Simulation summary

beta-Si₃N₄, Li_Si defect by DD-RSH-CAM -> distance from the Li atom to its nearest neighbour, N (charge +3) 2.08 Å, displacement of the Li atom from the lattice site (charge +3) 2.58 Å, distance from the Li atom to its nearest neighbour, N (charge 0) 1.85 Å, displacement of the Li atom from the lattice site (charge 0) 0.05 Å, distance from the Li atom to its nearest neighbour, N (charge -1) 1.86 Å, displacement of the Li atom from the lattice site (charge -1) 0.08 Å